Computed values

A neutral Mg vacancy (site 2 of 2) in Sr2Mg2Sb3 (P-1) (28-atom cell, from the pure elements) was studied in PET-OMat-S (machine-learned potential), where its ΔE_f equals 1.91 eV.